DFT results

crystal  space group  case  functional  remark  result  observed
InAgAu2  P-6m2, no. 187  0.5 GPa  LDA  -  a-axis length 4.183 Å; calculated density 12.58 g/cm³; ⟨d_NN⟩ 2.705 Å; mean bond length between the Ag site and its 6 nearest neighbours 2.752 Å  -
PbSnCaCl6  P312, no. 149  -  PBEsol  -  a-axis length 7.072 Å; c-axis length 6.049 Å; calculated density 3.667 g/cm³; ⟨d_NN⟩ 2.765 Å; smallest first-neighbour distance of calcium 2.742 Å; longest center-to-vertex distance in the Ca coordination polyhedron 2.742 Å  -
Pt2CoFe  Cmmm, no. 65  -  r2SCAN  -  a-axis length 5.418 Å; b-axis length 29.77 Å; c-axis length 2.707 Å; calculated density 15.36 g/cm³; ⟨d_NN⟩ 2.662 Å; smallest first-neighbour distance of iron 2.667 Å  -
AlGaAs2  P3m1, no. 156  2 GPa  PBE  -  a-axis length 4.009 Å; c-axis length 13.19 Å; calculated density 4.459 g/cm³; ⟨d_NN⟩ 2.459 Å; smallest first-neighbour distance of aluminum 2.455 Å; longest center-to-vertex distance in the Al coordination polyhedron 2.467 Å  -
Gd2S2Te  I4/mmm, no. 139  2 GPa  PBEsol  -  a-axis length 4.341 Å; c-axis length 13.36 Å; calculated density 6.681 g/cm³; ⟨d_NN⟩ 2.824 Å; mean bond length between the Gd site and its 4 nearest neighbours 2.634 Å  -
AlGa2P3  I-4m2, no. 119  (001) in-plane biaxial strain of +1.5%  PBEsol  -  a-axis length 3.912 Å; c-axis length 16.10 Å; calculated density 3.496 g/cm³; ⟨d_NN⟩ 2.371 Å; smallest first-neighbour distance of gallium 2.370 Å; longest center-to-vertex distance in the Ga coordination polyhedron 2.373 Å  -
CdGeNAs  P3m1, no. 156  2 GPa  PBE  -  a-axis length 3.767 Å; c-axis length 6.364 Å; calculated density 5.818 g/cm³; ⟨d_NN⟩ 2.102 Å; smallest first-neighbour distance of cadmium 2.267 Å; longest center-to-vertex distance in the Cd coordination polyhedron 2.267 Å  -
NbInBa2O6  P4/mmm, no. 123  6 GPa  PBE  -  a-axis length 4.120 Å; c-axis length 8.368 Å; calculated density 6.760 g/cm³; ⟨d_NN⟩ 2.174 Å; smallest first-neighbour distance of indium 2.060 Å; longest center-to-vertex distance in the In coordination polyhedron 2.263 Å  -
GeSi9  Cm, no. 8  ε_[010] = -2%, uniaxial  PBEsol  -  a-axis length 12.82 Å; b-axis length 3.786 Å; c-axis length 9.475 Å; calculated density 2.693 g/cm³; ⟨d_NN⟩ 2.345 Å; smallest first-neighbour distance of germanium 2.371 Å  -
NiMnCu2F7  Imma, no. 74  -  PBE+U  -  a-axis length 7.587 Å; b-axis length 10.47 Å; c-axis length 7.014 Å  -
Ru4RhCoAl6  P4mm  -  PBEsol  -  a-axis length 4.185 Å; c-axis length 8.873 Å; calculated density 7.780 g/cm³; ⟨d_NN⟩ 2.554 Å; smallest first-neighbour distance of rhodium 2.573 Å; longest center-to-vertex distance in the Rh coordination polyhedron 2.578 Å  -
WAg  Cmmm  -  r2SCAN  -  a-axis length 2.980 Å; b-axis length 4.469 Å; c-axis length 4.972 Å; calculated density 14.63 g/cm³; ⟨d_NN⟩ 2.686 Å  -
Al3GaZn2  Pmmm, no. 47  3 GPa  PBE  -  a-axis length 3.390 Å; b-axis length 3.979 Å; c-axis length 7.985 Å; calculated density 4.339 g/cm³; ⟨d_NN⟩ 2.615 Å; mean bond length between the Zn site and its 8 nearest neighbours 2.616 Å  -
Cr3Rh2Sn2  P63/mmc  -  PBE  -  a-axis length 4.367 Å; c-axis length 14.70 Å  -
Bi5Hf3La  P-62m, no. 189  1.5 GPa  PBE  -  a-axis length 9.526 Å; c-axis length 4.495 Å; calculated density 8.082 g/cm³; ⟨d_NN⟩ 2.857 Å; smallest first-neighbour distance of hafnium 2.794 Å; longest center-to-vertex distance in the Hf coordination polyhedron 2.857 Å  -
Ti2SrBaO6  Amm2, no. 38  (010) in-plane biaxial strain of -0.5%  PBEsol  -  a-axis length 7.807 Å; b-axis length 5.602 Å; c-axis length 5.573 Å; calculated density 5.678 g/cm³; ⟨d_NN⟩ 2.062 Å; smallest first-neighbour distance of titanium 1.886 Å  -
C15 Co2Sc  -  -  PBEsol  -  a-axis length 6.775 Å; calculated density 6.957 g/cm³; ⟨d_NN⟩ 2.533 Å  a = 6.928 Å (MgCu2 type)
LiAgS2  Pnnm  -0.75% uniaxial strain along [001]  PBEsol  -  a-axis length 6.096 Å; b-axis length 6.686 Å; c-axis length 3.521 Å; calculated density 4.141 g/cm³; ⟨d_NN⟩ 2.438 Å; smallest first-neighbour distance of silver 2.386 Å  -
NiCoSi2  P21, no. 4  ε_[001] = +1%, uniaxial  PBE  -  a-axis length 4.444 Å; b-axis length 4.452 Å; c-axis length 4.513 Å; calculated density 6.465 g/cm³; ⟨d_NN⟩ 2.341 Å; smallest first-neighbour distance of nickel 2.358 Å  -
RuSrO3  Cmcm, no. 63  5 GPa  PBEsol  -  a-axis length 3.184 Å; b-axis length 9.846 Å; c-axis length 7.347 Å; calculated density 6.825 g/cm³; ⟨d_NN⟩ 2.072 Å; shortest Ru–X distance (X any atom) 1.919 Å  RuSrO3 (orthorhombic perovskite, Pnma) at ambient pressure: density = 6518 kg/m³
HfTiSi2  Cmmm  at 20 GPa  PBEsol  -  a-axis length 3.625 Å; b-axis length 4.121 Å; c-axis length 7.418 Å; calculated density 8.469 g/cm³; ⟨d_NN⟩ 2.559 Å; smallest first-neighbour distance of silicon 2.525 Å  -
HfSiC2  P3m1, no. 156  -  r2SCAN  -  a-axis length 3.305 Å; c-axis length 11.07 Å; calculated density 7.312 g/cm³; ⟨d_NN⟩ 1.982 Å  -
Si2CGe  P-4m2, no. 115  -  r2SCAN  -  a-axis length 3.484 Å; c-axis length 9.938 Å; calculated density 3.878 g/cm³; ⟨d_NN⟩ 2.108 Å; smallest first-neighbour distance of germanium 2.289 Å; longest center-to-vertex distance in the Ge coordination polyhedron 2.303 Å  -
BaSnSTe  Pmm2  -  PBEsol  doubtful  a-axis length 4.313 Å  -